First-principles data

According to LDA, Sr2IrGe (No. 160) has a cell volume per atom of 30.4 Å³/atom.
At the LDA level, Al2SnSi3O11 (No. 1) (remark: doubtful: it includes the strain energy of another functional's geometry) shows a formation enthalpy of -2.82 eV atom⁻¹.